{"formula": "Cd2Si2AsP3", "sg": "C2", "xc": "r2SCAN", "hydrogenic donor binding energy [meV]": 32.7, "donor Bohr radius [Å]": 17.5, "static dielectric constant for point-charge screening": 12.5}
{"formula": "MgAlH5", "sg": "C2221", "xc": "HSE06", "net spin moment [μB/atom]": 0.00}
{"formula": "KCu4(PO4)3", "sg": "P-1", "xc": "r2SCAN", "degree of elongation of the equilibrium particle shape": 1.05, "equilibrium morphology flatness": 1.49, "fraction of the Wulff shape covered by the predominant {hkl} family [%]": 24, "average surface energy of the equilibrium crystal shape [J/m²]": 0.495, "formation energy of a 5 nm nanoparticle [eV/atom]": -1.736, "equilibrium crystal shape (ECS) sphericity Ψ": 0.88}
{"formula": "HgIn4As4Se", "sg": "R3m", "case": "Ni at an interstitial site", "xc": "the study of a defect (r²SCAN+rVV10, against HSE06's band edges)", "defect formation energy at mid-gap under the most favorable growth conditions [eV]": 1.95, "interstitial formation energy at mid-gap (elemental reference) [eV]": 1.05}